Simulation summary

According to HSE06 on r2SCAN+rVV10 geometries, gadolinium-doped HfO2 in the polar Pca2_1 phase, Gd on 12.5% of cation sites with compensating V_O on 3.12% of O sites (σ = 0, one Hf28Gd4O62 SQS supercell, coherent polarization reversal with polar/spacer layer exchange) (remark: 4f levels left out) has a theoretical band gap (at the transition state) of 5.46 eV. At the HSE06 on r2SCAN+rVV10 geometries level, ZrO2 in the antipolar Pbca structure, dual-substituted on the cation sublattice with 6.25% In and 6.25% Ta (stress-free, Zr28In2Ta2O64 SQS supercell, one configuration) (remark: not checked against measurements) shows a theoretical band gap (counting any defect levels) of 5.26 eV. According to r²SCAN, wurtzite-structure ZnO containing 25 at.% lithium and 25 at.% gallium relative to total cations (stress-free, Zn24Li12Ga12O48 SQS supercell, one configuration) (remark: the same calculation in HSE06 missed its lab check) has a theoretical band gap (counting any defect levels) of 1.14 eV. According to HSE06 on r2SCAN+rVV10 geometries, the 180° ferroelectric domain wall on (110) in tetragonal BaTiO3 (ε_11 = ε_22 = -0.5%, P ∥ x_3) (remark: not checked against measurements) has a theoretical band gap (of a single domain, on the supercell's k-mesh) of 3.38 eV, a theoretical band gap (with the walls, on the supercell's k-mesh) of 3.45 eV, a VBM shift relative to a single domain of -0.02 eV and a conduction-band edge shift relative to a single domain of 0.06 eV. According to DFT-LDA, B-substituted GaN in the layered hexagonal phase, kept flat, with B at 12.5% cation-site occupancy (stress-free, Ga42B6N48 SQS supercell, one configuration) (remark: the same calculation in HSE06 missed its lab check) has a theoretical band gap (counting any defect levels) of 2.14 eV. At the HSE level, wurtzite AlN with Mg on 4.17% of the cation sites and Sn on 4.17% of the cation sites (stress-free, one quasi-random Al44Mg2Sn2N48 cell) (remark: this method missed its lab check) shows a theoretical band gap (counting any defect levels) of 4.73 eV. At the HSE06 on r2SCAN+rVV10 geometries level, wurtzite-structure GaN containing 33.3 at.% magnesium and 16.7 at.% tantalum relative to total cations (stress-free, single Ga24Mg16Ta8N48 special quasirandom structure, collective polarization reversal through the hexagonal-BN-like intermediate) shows a theoretical band gap (at the transition state) of 2.56 eV. At the HSE06 on r2SCAN+rVV10 geometries level, Ca-doped, O-deficient tetragonal ZrO2 (P42/nmc) with Ca on 9.38% of cation sites and compensating vacancies on 4.69% of O sites (stress-free, Zr29Ca3O61 SQS supercell, one configuration) (remark: not checked against measurements) shows a theoretical band gap (counting any defect levels) of 5.61 eV.